Simulation summary

According to HSE06 on r2SCAN geometries, an In atom (bonded to 5 O; 3.41 Å from the defect) at interstitial H (charge -1; as a hydroxyl; nearest metals Ga at 2.3 Å, Ga at 2.6 Å, Zn at 2.6 Å, Ga at 2.7 Å and In at 2.9 Å) in amorphous In-Ga-Zn oxide (In:Ga:Zn = 3:2:1) (remark: such values missed their lab check, which had only other elements; a learned potential made the glass; it may ionize in a larger cell; metals trap two of the electrons, and in HSE06 such forms are almost never as stable as charge +1) has a quadrupole coupling C_Q of ¹¹⁵In of 217 MHz.
At the LAK on r2SCAN geometries level, a Zn atom (neighbours O at 1.91, 2.03 and 2.04 Å; H at 1.73 Å; nearest metal In at 3.13 Å; 1.58 Å from the defect) at an O vacancy holding one H (charge 0; as H on metal; the missing O was bonded to 1 In and 2 Zn; nearest metals Zn at 1.6 Å, In at 2.1 Å, In at 2.5 Å, Ga at 3.0 Å and Zn at 3.0 Å) in non-crystalline In–Ga–Zn oxide with [In]:[Ga]:[Zn] = 1:1:4 (remark: not checked against measurements; a learned potential made the glass; the isotropic part lacks core polarization; this form is never the stable one in HSE06) shows an isotropic ⁶⁷Zn hyperfine coupling of -10.6 MHz, a principal ⁶⁷Zn hyperfine value (smallest in size) of -8.3 MHz, a principal ⁶⁷Zn hyperfine value (middle in size) of -10.5 MHz and a principal ⁶⁷Zn hyperfine value (largest in size) of -12.9 MHz.
According to HSE06 on r2SCAN geometries, an O atom (bonded to 1 In and 2 Zn; 3.18 Å from the defect) at an O vacancy (charge +2; the missing O was bonded to 1 In and 2 Ga; nearest metals Ga at 1.8 Å, In at 2.4 Å, Ga at 2.7 Å, Ga at 3.2 Å and In at 3.6 Å) in amorphous In-Ga-Zn oxide (In:Ga:Zn = 1:1:2) (remark: such values missed their lab check; a learned potential made the glass) has a quadrupole coupling C_Q of ¹⁷O of -4.07 MHz.
At the HSE06 on r2SCAN geometries level, an O atom (bonded to 1 In and 2 Ga; 2.90 Å from the defect) at an O vacancy (charge +2; the missing O was bonded to 1 In and 3 Ga; nearest metals In at 2.0 Å, Ga at 2.3 Å, Ga at 2.3 Å, Ga at 2.6 Å and Ga at 3.4 Å) in non-crystalline In–Ga–Zn oxide with [In]:[Ga]:[Zn] = 1:2:1 (remark: such values missed their lab check; a learned potential made the glass; includes a lasting rearrangement of the glass) shows a quadrupole coupling C_Q of ¹⁷O of 5.22 MHz.